Calculated properties

Within DFT (PBEsol), MgPt4Ni2Pd2 (space group Imm2) is found to have a calculated density of 14.99 g/cc, a mean NN distance of 2.648 Å, a lattice parameter a of 3.782 Å, a b of 8.167 Å, a length of lattice vector c of 8.139 Å and an average nearest-neighbor distance around Pd (CN = 12) of 2.701 Å.